Simulation summary

Nb2AlC MAX phase (P6_3/mmc, no. 194) by optB88-vdW (remark: without LO-TO splitting) → highest phonon wavenumber at q = 0 (without LO–TO splitting) 624 cm⁻¹